Calculated properties

tantalum(III) nitride (space group #225), (1 1 0) surface plane, 15.5 Å slab, a cut that shares one atomic plane's atoms between the two sides, with N outermost on one side and Ta on the other, reconstructed in a cell of 3.11 × 8.79 Å, on the side cut with N outermost, for the Ta atom 0.99 Å below the outermost atom by DFT-r2SCAN (remark: in r2SCAN the structure is unstable, or nearly so, even before it's strained; may depend on the slab's thickness; r2SCAN probably overstates the clean faces' magnetism; the clean faces are a reconstruction, which may need heat to form; the slab may have begun to change phase, so it may depend on the thickness; the slab has begun to turn into another phase) => Bader charge 2.32 e, minimum Ta-N distance 1.888 Å